First-principles data

| Compound | Symmetry | System | Theory | Remark | Result |
|---|---|---|---|---|---|
| GaAl7N8 | Cm | molybdenum-on-aluminum substitution, ordered alloy, 4b site with 4 N nearest neighbors at an average distance of 1.89 Å, chemical potentials set to those of the pure elements | r2SCAN with HSE06 band edges | not checked against measurements | defect formation enthalpy with the Fermi energy at midgap 4.51 eV; equilibrium charge state for a mid-gap Fermi level 1 e |
| the aqueous cleavage of the In-As bond of In(OH)2(H2O)-AsH2 (a cluster model of InAs) by water | - | 3 further explicit waters, in pure water, hydrolysis | ωB97M-V/SMD//B3LYP-D4 | this method missed its lab check; the change with temperature is unreliable; the metal has fewer neighbors than in many solids, so may react far more easily than its film; the metal may hold too few waters; ωB97M-V's barriers on metals are below measured ones | activation free energy at 80 °C (largest rise from the reactants or any earlier minimum) 108.4 kJ/mol; common logarithm of the transition-state theory (TST) rate per bond per second in pure water at 80 °C -3.2; activation free energy at 160 °C (largest rise from the reactants or any earlier minimum) 123.9 kJ/mol; common logarithm of the transition-state theory (TST) rate per bond per second in pure water at 160 °C -2.0 |
| gaseous Rh(OMe) | - | name: methoxorhodium | ωB97X-D3(BJ) | - | Rh–O separation 1.895 Å |
| the gas-phase dissociative electron attachment e⁻ + IrBr2 → IrBr⁻ + Br | - | - | r2SCAN-D4//ωB97X-D3(BJ) | not checked against measurements; a ground state's spin is unsure | 0 K thermochemical limit for the reaction 1.65 eV |
| C_O substitutional defect in an Pt(111)/amorphous HfO2/Pt(111) metal-insulator-metal stack | - | distance to the outermost electrode plane 1.2 Å, interface 1, neighbours: 2 Hf, 1 Pt, sheet density 9.9×10¹³ cm⁻² | HSE06 | one site in one model; the defect moves or rebonds away from this site; includes another atom's leaving its site; includes a wider rearrangement of the stack; run without spin; not checked against measurements | defect formation energy with E_F fixed at the electrode's Fermi level and graphite and O2 molecules as reservoirs 2.42 eV |
| α-cristobalite SiO2(101) terminated by 4.9 non-geminal single silanol groups per nm² | - | reaction O-H* + SiH(NMe2)3 → O-SiH(NMe2)2* + HNMe2 (first ligand exchange), 1.63 nm² surface cell | RPBE//r2SCAN+rVV10 | r2SCAN+rVV10 missed its lab check on barriers | E_a (relative to the adsorbed state) 0.61 eV; E_TS relative to separated reactants 0.89 eV; reverse barrier from the adsorbed products 1.02 eV; overall barrier height, largest energy difference between any state and a later, higher one, counting desorption 0.89 eV |
| fragmentation of gaseous MnCl⁺ to Mn⁺ and neutral Cl | - | - | ωB97M-V//ωB97X-D3(BJ) | not checked against measurements | reaction energy for dissociation at 0 K 3.13 eV |
| K single atom + 2 V_S (adjacent, both top layer) in free-standing 1H-MoS2 monolayer | - | at the site where it settles coming from above | r2SCAN+rVV10 | this method missed its lab check | height above the mid-plane of the sheet 3.31 Å |
| gaseous N2O | - | 10 Pa in a N2 background of 100 Pa | unimolecular rate theory on PBE0-D3(BJ) | the same calculation in ωB97M-V missed its lab check on main-group rates; the fastest channel needs a change of spin, so may be far slower | log10 of the upper limit to the total single-step unimolecular decomposition rate in s⁻¹ at 100 °C -18.0; log10 of the upper limit to the total single-step unimolecular decomposition rate in s⁻¹ at 200 °C -12.3; log10 of the upper limit to the total single-step unimolecular decomposition rate in s⁻¹ at 300 °C -8.5; log10 of the upper limit to the total single-step unimolecular decomposition rate in s⁻¹ at 400 °C -5.9; temperature where the upper bound to the summed rate of one-step unimolecular decomposition pathways equals 0.01 s⁻¹ 645 °C |
| interstitial C solute at the symmetric tilt grain boundary of C11b WSi2 with boundary plane (112) and tilt axis [1-10] | - | one solute per 0.82 nm² of boundary area | RPBE | not checked against measurements | free-surface minus interface segregation energy per solute atom (Rice-Wang, negative = embrittling), with the solute at its as-cleaved surface site -0.84 eV |
| Ge impurity at the Σ5 (310)[001] symmetric tilt grain boundary in face-centered cubic Cu | - | on a Cu site at a distance of 2.1 Å from the grain boundary plane, 1 solute atom per 0.81 nm² of boundary | r2SCAN | this method missed its lab check | ΔE_seg (bulk Cu substitutional reference, negative = exothermic segregation) -0.12 eV |
| diamond cubic Si | Fd-3m | pair made of a selenium substitutional and a selenium substitutional, total magnetic moment 1 μB for q = +1 and 0 μB for q = 0 | HSE06 | depends on the cell's size; such barriers missed their lab check, and real ones can be far lower | Marcus barrier for electron capture in charge state +1 0.24 eV |
| InCp adsorbed on amorphous InGaZnO4 with 6.9 OH per nm² | - | 0.86 intact molecules per nm² | r2SCAN+rVV10 | partly dissociated, with a bond stretched by over 18%; one small patch, and a learned potential made the glass; the surface is metastable, as it has a lower form | minimum In-O distance between adsorbate In and surface O 2.23 Å; minimum C-Ga distance between adsorbate C and surface Ga 2.22 Å; largest Δd(In-C) on adsorption 1.261 Å; largest Δd(C-C) on adsorption -0.035 Å |
| monoclinic HfO2 | - | lead-on-hafnium substitution | r2SCAN with HSE06 band edges | such peaks were too low in GaN | peak emission energy E_em for hole capture at charge -2 (if radiative) 2.17 eV |
| bilayer 3R-WS2 with stacking sequence AbA-BcB from bottom to top | - | biaxial strain of -4%, stacking sequence read from the bottom up, capital letters denote anions | LDA | not checked against measurements | VB edge position relative to E_vac on the upper side -5.802 eV; CB edge position vs. top vacuum level -4.330 eV |
| I loss from SiBrI3* to give SiBrI2* and I* on the Si-terminated (10-11) facet of hexagonal-phase MoSi2 | - | - | rev-vdW-DF2 | - | transition-state Si–I bond length for the bond being broken 2.87 Å; modulus of the imaginary harmonic frequency of the transition structure on a rigid slab 18 1/cm; Bader charge on the adsorbate in the transition state (net) -0.31 e; zero-point energy correction to the forward activation energy -0.03 eV |
| gaseous GaCl(NH3) | - | name: amminechlorogallium | ωB97M-V//ωB97X-D3(BJ) | not checked against measurements; the ion is at best metastable; a dipole-bound anion wouldn't show in this basis | adiabatic EA (anion relaxes to weakly associated fragments) -0.02 eV |
| ScHBr2* → ScBr2* + H* on Al/Sc-terminated Al3Sc(111) | - | - | harmonic transition-state theory on optB88-vdW//rev-vdW-DF2 | the same calculation in rev-vdW-DF2 missed its lab check on barriers | log₁₀ of the forward rate constant k_f (s⁻¹) at 200 °C 11.1; log₁₀ of the forward rate constant k_f (s⁻¹) at 300 °C 11.4; log₁₀ of the forward rate constant k_f (s⁻¹) at 400 °C 11.7; log10 of the reverse rate coefficient in s⁻¹ per surface site at 300 °C, for unit coverages of the reacting species 10.9 |
| nitrogen on oxygen's site in a stack of monoclinic ZrO2(010) sandwiched between TiN(001) electrodes with 5.5 more oxygen atoms per nm² | - | monoclinic ZrO2 region, 10.0 Å away from the last atomic plane of the electrode at interface 1, bonded to 3×Zr, 9.2×10¹³ cm⁻² | LAK | one site in one model | charge state at the electrode Fermi level -1 e; ΔN_Bader of the electrode due to the defect (positive for electrons gained) -0.35; q_B(N), the net Bader charge -1.64 e |
| RuSi | Pm-3m | free-standing 0.48 nm diameter [110] nanowire, 6 atoms per repeat, as Ru3Si3, 300 K, current along the wire | PBEsol + non-self-consistent spin-orbit coupling on rescaled r2SCAN geometries | not checked against measurements; gapped, so only thermal carriers conduct and the value is very unsure | ballistic conductance 0.440 G₀; Sharvin conductance per unit area 0.190 ×10¹⁵ S/m²; specific ballistic conductance (G/A) divided by its bulk value 0.441; conductivity ratio σ/σ_bulk assuming equal, constant relaxation times 0.0913 |
| one W atom on free-standing pristine monolayer 1T-HfSe2 | - | at the transition state for passing through | r2SCAN+rVV10 | - | perpendicular distance from the mid-plane of the sheet 0.31 Å; net Bader charge of W 0.29 e; Hirshfeld moment on W 0.00 μB; spin moment of the whole cell (N↑ − N↓) 0 μB; nearest-neighbour W–Se distance 2.47 Å; nearest-neighbour W–Hf distance 2.56 Å |
| CH2CHCHCH2 adsorbed on Ru(10-11) | - | - | r2SCAN+rVV10//rev-vdW-DF2 | the same calculation in rev-vdW-DF2 missed its lab check | adsorption energy (negative values indicate binding) -3.19 eV; formation energy with CH4(g) and H2(g) as reference states 2.16 eV |
| gas-phase reaction Hf(CH3)2Cp2 + Si(OH)2(OSiH3)2 → Hf(OSi(OH)(OSiH3)2)(CH3)2Cp + CpH | - | second reactant: a molecular model of a geminal silanol; surface modeled: silica | ωB97X-D3(BJ) | - | Hf-O distance (new bond, first product) 1.97 Å; Mayer's bond order for the new hafnium-oxygen bond in the first-listed product 0.89; Hirshfeld charge of Hf in the first product 0.69 e; new H–C bond length in the second product 1.11 Å; MBO of the newly formed H–C bond in product 2 0.92 |
| HN(CH3)2 on the (111) surface of molybdenum | - | - | rev-vdW-DF2 | this method missed its lab check on binding energies | harmonic Gibbs free energy of adsorption at 10 Pa and 200 °C -0.08 eV; harmonic Gibbs free energy of adsorption at 10 Pa and 300 °C 0.15 eV; harmonic Gibbs free energy of adsorption at 10 Pa and 400 °C 0.39 eV |